Computed values

compound & symmetry & theory & bulk modulus B [GPa] \\
\hline
CoNiAl$_5$ & Cm, monoclinic & MACE-MPA-0 (machine-learned potential) & 114 \\